Computed values

| Crystal | Symmetry | Method | Result |
|---|---|---|---|
| Sr4Cu2Fe3O8Se2 | I4/mmm | r²SCAN | mean Bader effective charge QB of Sr 1.59 e; mean Bader effective charge QB of Cu 0.40 e; mean Bader effective charge QB of Fe 1.76 e; mean Bader effective charge QB of O -1.31 e; mean Bader effective charge QB of Se -0.96 e |
| Cu2CoTi3S8 | R-3m | r²SCAN | mean Bader effective charge QB of Cu 0.62 e; mean Bader effective charge QB of Co 0.84 e; mean Bader effective charge QB of Ti 1.83 e; mean Bader effective charge QB of S -0.95 e |